{"formula": "Sr₂Mn(CO₃)F₅", "sg": "P2₁/c, no. 14", "xc": "r2SCAN+U", "⟨q_Bader⟩(Sr) [e]": 1.74, "⟨q_Bader⟩(Mn) [e]": 2.00, "⟨q_Bader⟩(C) [e]": 2.37, "⟨q_Bader⟩(O) [e]": -1.29, "⟨q_Bader⟩(F) [e]": -0.79}